DFT results

Formula & Symmetry & Method & Remark & Enthalpy of mixing ΔH_mix from the P6/mmm end members YCo5 and YIr5 [meV/atom] \\
\hline
Co2Ir3Y & Cmmm, #65 & LDA & doubtful: it includes the strain energy of another functional's geometry & -56.79 \\